HSE06+D3(BJ) run on interstitial hydrogen near the interface between amorphous Al2O3 and monolayer MoS2, 0.4 Å into monolayer MoS2 from interface 2, bonded to 1 O in charge state +1 and to 1 Al in charge state -1 (remark: one site in one model; one charge is only metastable; its depth differs with its charge; this method missed its lab check; includes rebonding) finished: vertical 0 → +1 transition level above the valence band maximum of monolayer MoS2 = 0.74 eV, ionic relaxation energy in charge state +1 after a vertical transition from charge state 0 = 2.74 eV, configuration-coordinate difference ΔQ between the +1 and 0 charge states = 7.5 amu^½ Å